Simulation summary

TiO<sub>2</sub> in the rutile structure with Ba on 1 of the Ti sites and 1 O site left vacant in 12 formula units, lowest arrangement found, stress-free, space group P1, the ideal rutile cell's axes a ≤ b, single domain at 0 K and fixed strain
functional: r2SCAN+rVV10 with PBEsol's Born charges and ε∞
remark: this method missed its lab check; the rutile cell is probably only metastable; the rutile cell is partly reconstructed; the rutile cell can't hold a distortion that may lower it; the cell is polar, so this may be a frozen ferroelectric's response; undoped rutile TiO2 comes out much too soft
mean static dielectric constant ε<sub>0</sub>: 74.0
static dielectric constant ε<sub>0</sub> in the a direction: 57.8
static ε<sub>r</sub> along b: 63.5
static relative permittivity along the c axis: 101

P42/nmc tetragonal HfO<sub>2</sub> containing 3.12% lutetium and 3.12% niobium on the metal sites, stress-free, one quasi-random Hf30LuNbO64 cell
functional: r2SCAN+rVV10
remark: this method missed its lab check
average low-frequency dielectric constant at constant strain: 73.5
lowest principal low-frequency permittivity at constant strain, electronic plus ionic: 17.5
intermediate principal value of the clamped static dielectric tensor: 97.3
largest principal low-frequency dielectric constant, clamped (fixed strain): 105.7

Cr-doped polar orthorhombic Hf<sub>0.5</sub>Zr<sub>0.5</sub>O<sub>2</sub> (Pca2₁) with Cr on 6.25% of cation sites and charge-compensating vacancies on 1.56% of O sites, stress-free, one quasi-random Hf15Zr15Cr2O63 cell
functional: hybrid DFT (HSE06)
average low-frequency dielectric constant at constant strain: 22.2
clamped static relative permittivity along a (long axis): 19.2
constant-strain static dielectric constant, b-axis component: 23.5
low-frequency dielectric constant along [001], the polar axis, at constant strain: 23.9

lanthanum-doped Hf<sub>0.5</sub>Zr<sub>0.5</sub>O<sub>2</sub>, monoclinic P21/c polymorph, 12.5% cation-site substitution, 3.12% of O sites vacant as compensation, clamped to the polar phase's (001) plane at -2% biaxial strain, in its own lowest orientation, one quasi-random Hf14Zr14La4O62 cell
functional: DFT (r2SCAN)
remark: not checked against measurements
average low-frequency dielectric constant at constant strain: 20.0
static permittivity normal to the film at fixed strain, with its long axis along the film's normal and its twofold axis in the film's plane: 17.6
mean high-frequency relative permittivity: 4.65
lowest principal low-frequency permittivity at constant strain, electronic plus ionic: 17.5
intermediate principal value of the clamped static dielectric tensor: 20.1
largest principal low-frequency dielectric constant, clamped (fixed strain): 22.3

tetragonal polymorph of Hf<sub>0.5</sub>Zr<sub>0.5</sub>O<sub>2</sub> (P42/nmc) with germanium replacing 6.25% of the host cations, clamped to the polar phase's (001) plane at +2% biaxial strain, in its own lowest orientation, one quasi-random Hf15Zr15Ge2O64 cell
functional: DFT (r2SCAN)
remark: the same calculation in r2SCAN+rVV10 missed its lab check; the tetragonal cell is distorted, and is tetragonal only on average
average low-frequency dielectric constant at constant strain: 21.0
zero-frequency out-of-plane permittivity, strain-clamped, with in-plane fourfold axis: 23.9
lowest principal low-frequency permittivity at constant strain, electronic plus ionic: 16.6
intermediate principal value of the clamped static dielectric tensor: 22.4
largest principal low-frequency dielectric constant, clamped (fixed strain): 24.1

rutile TiO2, (111) film at +2% biaxial strain, space group C2, the ideal rutile cell's axes a ≤ b, single domain at 0 K and fixed strain
functional: DFT-PBEsol
remark: the same calculation in r2SCAN+rVV10 missed its lab check; functionals give different space groups; undoped rutile TiO2 comes out much too soft
mean static dielectric constant ε<sub>0</sub>: 334
out-of-plane static κ: 258
static dielectric constant ε<sub>0</sub> in the a direction: 191
static ε<sub>r</sub> along b: 191
static relative permittivity along the c axis: 620

La- and Nb-codoped o-ZrO<sub>2</sub> (Pca2₁), La at 3.12% and Nb at 3.12% of the cation sublattice, stress-free, one quasi-random Zr30LaNbO64 cell
functional: hybrid DFT (HSE06)
average low-frequency dielectric constant at constant strain: 26.2
clamped static relative permittivity along a (long axis): 21.7
constant-strain static dielectric constant, b-axis component: 28.4
low-frequency dielectric constant along [001], the polar axis, at constant strain: 28.3

Gd-doped, O-deficient tetragonal ZrO<sub>2</sub> (P42/nmc) with Gd on 6.25% of cation sites and compensating vacancies on 1.56% of O sites, clamped to the polar phase's (111) plane at +3% biaxial strain, in its own lowest orientation, one quasi-random Zr30Gd2O63 cell
functional: DFT (r2SCAN)
remark: the same calculation in r2SCAN+rVV10 missed its lab check; the tetragonal cell is distorted, and is tetragonal only on average
average low-frequency dielectric constant at constant strain: 52.5
static permittivity normal to the film at fixed strain, with its fourfold axis at about 55° to the film's normal: 27.6
lowest principal low-frequency permittivity at constant strain, electronic plus ionic: 20.7
intermediate principal value of the clamped static dielectric tensor: 38.9
largest principal low-frequency dielectric constant, clamped (fixed strain): 97.8

tetragonal (P42/nmc) Hf0.5Zr0.5O2 with S on 3.12% of the anion sites, stress-free, one quasi-random Hf16Zr16O62S2 cell
functional: DFT-PBEsol
remark: the same calculation in r2SCAN+rVV10 missed its lab check; the tetragonal cell is distorted, and is tetragonal only on average; the cell is held, and may deform if free; functionals disagree widely
average low-frequency dielectric constant at constant strain: 45.8
lowest principal low-frequency permittivity at constant strain, electronic plus ionic: 20.6
intermediate principal value of the clamped static dielectric tensor: 42.9
largest principal low-frequency dielectric constant, clamped (fixed strain): 73.9

anatase cell of 8 TiO<sub>2</sub> units in which beryllium replaces 1 of the titanium atoms and fluorine replaces 2 of the oxygen atoms, lowest arrangement found, stress-free, space group P1, the ideal anatase cell's axes a ≤ b, single domain at 0 K and fixed strain
functional: r2SCAN+rVV10 with PBEsol's Born charges and ε∞
remark: this method missed its lab check; the cell is polar, so this may be a frozen ferroelectric's response
mean static dielectric constant ε<sub>0</sub>: 36.1
static dielectric constant ε<sub>0</sub> in the a direction: 49.2
static ε<sub>r</sub> along b: 36.3
static relative permittivity along the c axis: 22.8

P42/nmc Hf<sub>0.5</sub>Zr<sub>0.5</sub>O<sub>2</sub> containing 6.25 cation% Al, compensating O vacancies on 1.56% and further uncompensated O vacancies on 1.56% of the O sites, stress-free, one quasi-random Hf15Zr15Al2O62 cell
functional: r2SCAN+rVV10
remark: this method missed its lab check; the cell is held, and may deform if free; linear only in small fields; functionals disagree widely
average low-frequency dielectric constant at constant strain: 65.5
lowest principal low-frequency permittivity at constant strain, electronic plus ionic: 18.9
intermediate principal value of the clamped static dielectric tensor: 72.7
largest principal low-frequency dielectric constant, clamped (fixed strain): 104.9

Mg-doped polar orthorhombic Hf<sub>0.5</sub>Zr<sub>0.5</sub>O<sub>2</sub> (Pca2₁) with Mg on 9.38% of cation sites and charge-compensating vacancies on 4.69% of O sites, stress-free, one quasi-random Zr15Hf14Mg3O61 cell
functional: DFT (r2SCAN)
average low-frequency dielectric constant at constant strain: 25.1
clamped static relative permittivity along a (long axis): 20.3
constant-strain static dielectric constant, b-axis component: 25.2
low-frequency dielectric constant along [001], the polar axis, at constant strain: 29.9

rutile TiO2 with 1 Y for Ti and 1 interstitial H in 16 formula units, lowest arrangement found, stress-free, space group P1, the ideal rutile cell's axes a ≤ b, single domain at 0 K and fixed strain
functional: DFT-PBEsol
remark: the same calculation in r2SCAN+rVV10 missed its lab check; the rutile cell can't hold a distortion that may lower it; the cell is polar, so this may be a frozen ferroelectric's response; undoped rutile TiO2 comes out much too soft
mean static dielectric constant ε<sub>0</sub>: 249
static dielectric constant ε<sub>0</sub> in the a direction: 185
static ε<sub>r</sub> along b: 244
static relative permittivity along the c axis: 317

yttrium–titanium co-doped tetragonal ZrO<sub>2</sub> (P42/nmc), on 6.25% and 3.12% of cation sites respectively, with 1.56% of O sites vacant as compensation, stress-free, one quasi-random Zr29Y2TiO63 cell
functional: DFT-PBEsol
remark: the same calculation in r2SCAN+rVV10 missed its lab check
average low-frequency dielectric constant at constant strain: 40.3
lowest principal low-frequency permittivity at constant strain, electronic plus ionic: 23.3
intermediate principal value of the clamped static dielectric tensor: 44.7
largest principal low-frequency dielectric constant, clamped (fixed strain): 53.0

Cd-doped polar orthorhombic ZrO<sub>2</sub> (Pca2₁) with Cd on 6.25% of cation sites and charge-compensating vacancies on 3.12% of O sites, stress-free, one quasi-random Zr30Cd2O62 cell
functional: DFT-PBEsol
average low-frequency dielectric constant at constant strain: 25.8
clamped static relative permittivity along a (long axis): 22.6
constant-strain static dielectric constant, b-axis component: 27.2
low-frequency dielectric constant along [001], the polar axis, at constant strain: 27.7

polar orthorhombic (Pca21) ZrO2, (011) film at 0% biaxial strain
functional: r2SCAN+rVV10
remark: not checked against measurements
average low-frequency dielectric constant at constant strain: 25.0
static dielectric constant perpendicular to the film plane at constant strain: 26.8
mean high-frequency relative permittivity: 5.06
clamped static relative permittivity along a (long axis): 21.4
constant-strain static dielectric constant, b-axis component: 26.9
low-frequency dielectric constant along [001], the polar axis, at constant strain: 26.7